Task: estimate the r2SCAN+D3(BJ) result for an isolated sheet of CaZnCl4.
Answer: E_vac − E_VBM 8.30 eV